1. barium nickel fluoride (BaNiF4) in No. 36: r2SCAN meta-GGA magnetic moment 0.0 μB/atom